[ωB97M-V/SMD//B3LYP-D4] first transition state in the aqueous cleavage of the Si-N bond of Si(NH2)(OH)2-NH2 (a cluster model of silicon nitride) by acid hydrolysis with H3O⁺, 3 further explicit waters, etchant at 1 mol/L, associative path; at this point: Si-O forms: Si(central)–N(leaving) Wiberg index = 0.54, charge of the central Si in Knizia's intrinsic atomic orbital scheme = 1.88 e, IAO charge q(N) of the leaving atom = -0.79 e, Wiberg index of the developing Si···O bond = 0.05
[ωB97M-V/SMD//B3LYP-D4] the first intermediate in the aqueous cleavage of the Si-N bond of Si(SiH3)(NH2)2-NHSiH3 (a cluster model of silicon-rich nitride) by H3PO4, 3 further explicit waters, etchant at 1 mol/L, associative path; at this point: adduct: Si(central)–N(leaving) Wiberg index = 0.81, charge of the central Si in Knizia's intrinsic atomic orbital scheme = 1.37 e, IAO charge q(N) of the leaving atom = -1.17 e, Si-O Wiberg bond order (new bond) = 0.66
[ωB97M-V/SMD//B3LYP-D4] sixth transition state in the aqueous cleavage of the Si-N bond of SiF3-N(SiH3)2 (a cluster model of silicon nitride) by NH2O⁻, 3 further explicit waters, etchant at 1 mol/L, associative path; at this point: Si-N breaks: Si(central)–N(leaving) Wiberg index = 0.18, charge of the central Si in Knizia's intrinsic atomic orbital scheme = 1.94 e, IAO charge q(N) of the leaving atom = -1.13 e
[ωB97M-V/SMD//B3LYP-D4] second intermediate in the aqueous cleavage of the Si-N bond of SiF3-NHSiH3 (a cluster model of silicon nitride) by HF with HCl, 3 further explicit waters, etchant at 1 mol/L, its parts already together, associative path; at this point: adduct: Si(central)–N(leaving) Wiberg index = 0.47, charge of the central Si in Knizia's intrinsic atomic orbital scheme = 2.06 e, IAO charge q(N) of the leaving atom = -0.95 e
[ωB97M-V/SMD//B3LYP-D4] third transition state in the aqueous cleavage of the Si-N bond of Si(NHSiH3)2F-NHSiH3 (a cluster model of silicon nitride) by OH⁻ with N(CH3)4⁺, 3 further explicit waters, etchant at 1 mol/L, its parts already together, associative path; at this point: Si-N breaks and H transfer: Si(central)–N(leaving) Wiberg index = 0.20, charge of the central Si in Knizia's intrinsic atomic orbital scheme = 1.82 e, IAO charge q(N) of the leaving atom = -0.96 e
[ωB97M-V/SMD//B3LYP-D4] Si(NH2)3-NHSiH3 (silicon nitride cluster model) + H2PO4⁻ in water at the first intermediate of Si-N cleavage, 3 further explicit waters, etchant at 1 mol/L, associative path; at this point: adduct: Si(central)–N(leaving) Wiberg index = 0.75, charge of the central Si in Knizia's intrinsic atomic orbital scheme = 1.71 e, IAO charge q(N) of the leaving atom = -1.18 e, Si-O Wiberg bond order (new bond) = 0.52
[ωB97M-V/SMD//B3LYP-D4] transition state 2 of the Si(CH2SiH3)(OH)2-NHSiH3 + OH⁻ reaction in aqueous solution (Si–N scission, cluster model of SiCN), 3 further explicit waters, etchant at 1 mol/L, associative path; at this point: Si-N breaks and H transfer: Si(central)–N(leaving) Wiberg index = 0.46, charge of the central Si in Knizia's intrinsic atomic orbital scheme = 1.73 e, IAO charge q(N) of the leaving atom = -1.06 e
[ωB97M-V/SMD//B3LYP-D4] the fourth transition state in the aqueous cleavage of the Si-N bond of Si(OSiH3)2(NH2)-NHSiH3 (a cluster model of silicon oxynitride) by F⁻, 3 further explicit waters, etchant at 1 mol/L, associative path; at this point: H transfer: Si(central)–N(leaving) Wiberg index = 0.52, charge of the central Si in Knizia's intrinsic atomic orbital scheme = 1.79 e, IAO charge q(N) of the leaving atom = -1.03 e
[ωB97M-V/SMD//B3LYP-D4] sixth transition state in the aqueous cleavage of the Si-N bond of Si(NH2)3-NHSiH3 (a cluster model of silicon nitride) by two HF, 3 further explicit waters, etchant at 1 mol/L, its parts already together, associative path; at this point: Si-N breaks: Si(central)–N(leaving) Wiberg index = 0.15, charge of the central Si in Knizia's intrinsic atomic orbital scheme = 1.83 e, IAO charge q(N) of the leaving atom = -0.99 e
[ωB97M-V/SMD//B3LYP-D4] the second transition state in the aqueous cleavage of the Si-N bond of Si(NHSiH3)2F-NHSiH3 (a cluster model of silicon nitride) by HCl, 3 further explicit waters, etchant at 1 mol/L, its parts already together, associative path; at this point: Si-N breaks: Si(central)–N(leaving) Wiberg index = 0.13, charge of the central Si in Knizia's intrinsic atomic orbital scheme = 1.70 e, IAO charge q(N) of the leaving atom = -1.00 e
[ωB97M-V/SMD//B3LYP-D4] second intermediate in the aqueous cleavage of the Si-N bond of Si(NH2)2-NH in the ring Si(NH2)2NH(SiH2NH) (a cluster model of silicon nitride) by water (helped by H3PO4), 3 further explicit waters, etchant at 1 mol/L, associative path; at this point: adduct: Si(central)–N(leaving) Wiberg index = 0.39, charge of the central Si in Knizia's intrinsic atomic orbital scheme = 1.74 e, IAO charge q(N) of the leaving atom = -0.95 e, Si-O Wiberg bond order (new bond) = 0.67
[ωB97M-V/SMD//B3LYP-D4] the second intermediate in the aqueous cleavage of the Si-N bond of Si(OH)3-NH2 (a cluster model of silicon nitride) by NH2O⁻, 3 further explicit waters, etchant at 1 mol/L, associative path; at this point: adduct: Si(central)–N(leaving) Wiberg index = 0.40, charge of the central Si in Knizia's intrinsic atomic orbital scheme = 1.85 e, IAO charge q(N) of the leaving atom = -0.77 e